{"formula": "ZnIrNbO6", "sg": "P42nm", "xc": "DFT-r2SCAN", "O 2p electron count per atom (filled states)": 4.9, "barycentre of the filled part of the O 2p band referenced to the valence band edge E_v [eV]": -3.95}
{"formula": "niobium ruthenium aluminum silicide Nb₂Ru₅AlSi₂", "sg": "P4/mbm", "xc": "DFT-r2SCAN", "imaginary part of the interband dielectric function at 3 eV": 24, "imaginary part of the interband dielectric function at 5 eV": 9.2}
{"formula": "rubidium thiocyanate", "sg": "Pnma", "xc": "r²SCAN+rVV10", "m_e* [m0]": 0.69}
{"formula": "manganese thorium nitride MnTh₂N₄", "sg": "I4/mmm", "xc": "DFT-r2SCAN", "m_e* (DOS) [m0]": 0.39, "conduction-band effective DOS at 300 K [per cm³]": 6e+18, "energy difference from the first conduction band to the next with the same spin [eV]": 0.75, "hole effective mass m_p* [m0]": 0.49, "DOS effective mass m*_DOS (holes) [m0]": 2.9, "effective DOS N_v (T = 300 K) [per cm³]": 1.2e+20}
{"formula": "magnesium ruthenium oxide Mg₂Ru₇O₁₈", "sg": "P1̄", "xc": "DFT-r2SCAN", "elastic stiffness C24 [GPa]": -28.1, "elastic stiffness C25 [GPa]": 10.4, "elastic stiffness C26 [GPa]": -34.4, "elastic stiffness C34 [GPa]": -6.7, "elastic stiffness C35 [GPa]": -7.6, "elastic stiffness C36 [GPa]": 4.9}
{"formula": "Rb2K3TcO6", "sg": "C2/m", "xc": "DFT-r2SCAN", "hole effective mass m_h* at 7° to the [101̄] axis [m0]": 6.1, "hole effective mass m_h* at 7° to the [101] axis [m0]": 12, "hole mass along the b-axis [m0]": 30}
{"formula": "Y₃GeS₂", "sg": "Immm", "xc": "DFT-r2SCAN", "interband ε_2 averaged over 800–2500 nm": 4.2}
{"formula": "Mg8RuSn2", "sg": "Immm", "xc": "DFT-r2SCAN", "Ru-4d N(E_F) per eV per Ru atom": 0.40, "Sn-5s N(E_F) per eV per Sn atom": 0.022, "Sn-5p N(E_F) per eV per Sn atom": 0.44}
{"formula": "cesium silver manganese chloride CsAgMnCl₆", "sg": "P312", "xc": "r²SCAN+U+rVV10", "enthalpy of formation [eV atom⁻¹]": -1.20}
{"formula": "intermetallic Zr₂VAu", "sg": "P4/mmm", "xc": "DFT-r2SCAN", "net spin moment [μ_B/atom]": 0.00}
{"formula": "Ba₂Sc₂Si₂O", "sg": "I4/mmm", "xc": "r²SCAN+rVV10", "enthalpy of formation [eV atom⁻¹]": -1.45}
{"formula": "Zr6AsS2", "sg": "Pnnm", "xc": "DFT-r2SCAN", "ω_p [eV]": 2.04, "square root of the mean-square Fermi velocity [×10⁵ m/s]": 2.19, "ρ·λ [×10⁻¹⁶ Ω m²]": 28.3, "minimum plasma energy ħω_p [eV]": 1.63, "ħω_p (max) [eV]": 2.55, "product of bulk resistivity and mean free path (ρ_0λ) along the optimal axis [×10⁻¹⁶ Ω m²]": 19.1}